Calculated properties

When the reaction OH* + MeSH → SMe* + H2O (MeSH = methanethiol) on amorphous HfO2 surface with an OH density of 6.7 nm⁻² (lateral cell area 1.19 nm², under 10 Pa of gas) is calculated with transition-state theory on ωB97M-V//r2SCAN+rVV10 (remark: not checked against measurements; one patch of a glass that a learned potential made; the product isn't quite the equation's; with estimated vibrations), the kB T² d ln k_des/dT for the gaseous product at 250 °C is 0.45 eV and the log10 of the first-order rate constant for desorption of the gaseous product in s⁻¹ at 250 °C is 12.6. We ran transition-state theory on r2SCAN+rVV10 on the reaction MoOF3* + H2 → MoHOF2* + HF on amorphous Si3N4 with 4.3 NH2 and 4.3 NH per nm², carrying the product of N-H* + MoOF4 → N-MoOF3* + HF (1.16 nm² cell, gas at 10 Pa) (remark: not checked against measurements; its edge-sharing tetrahedra may be unusually reactive; one patch of a glass that a learned potential made; the slab has a lower form; with estimated vibrations) and found that its kB T² d ln k_des/dT for the gaseous product at 250 °C is 0.51 eV, its log10 of the prefactor of desorption of the gaseous product in s⁻¹ at 250 °C is 16.1 and its log10 of the first-order rate constant for desorption of the gaseous product in s⁻¹ at 250 °C is 11.2. When the reaction O-H* + CoCp(CO)2 → O-Co(CO)2* + CpH (CoCp(CO)2 = dicarbonyl(cyclopentadienyl)cobalt) on amorphous SiO2 surface with an OH density of 4.1 nm⁻² (lateral cell area 1.45 nm², under 10 Pa of gas) is calculated with transition-state theory on HSE06-D3(BJ)//r2SCAN+rVV10 (remark: not checked against measurements; one patch of a glass that a learned potential made; other bonds change too; the slab has a lower form), the kB T² d ln k_des/dT for the gaseous product at 250 °C is 0.55 eV and the log10 of the first-order rate constant for desorption of the gaseous product in s⁻¹ at 250 °C is 10.9. We ran transition-state theory on rev-vdW-DF2//r2SCAN+rVV10 on the reaction O-H* + GeCl4 → O-GeCl3* + HCl on amorphous Al2O3 surface with an OH density of 7.2 nm⁻² (lateral cell area 1.11 nm², under 10 Pa of gas) (remark: not checked against measurements; one patch of a glass that a learned potential made; the slab has a lower form) and found that its kB T² d ln k_des/dT for the gaseous product at 250 °C is 0.30 eV and its log10 of the first-order rate constant for desorption of the gaseous product in s⁻¹ at 250 °C is 11.5.